First-principles data

Compound; Case; Functional; Remark; Average distance of 3 P neighbors from the defect's Si having the shorter nearest-P distance, 64-site supercell with one k-point [Å]; Mean distance from Si to 3 P neighbours for the defect's Si with the longer distance to its nearest P, 64-site cell, one k-point [Å]; Total magnetic moment (spin contribution) [Bohr magnetons]
cubic gallium(III) phosphide; complex formed by Si substituting for Ga and Si substituting for Ga, charge state 0, Cs symmetry; r²SCAN; the structure may be metastable in r2SCAN; 2.260; 2.276; 0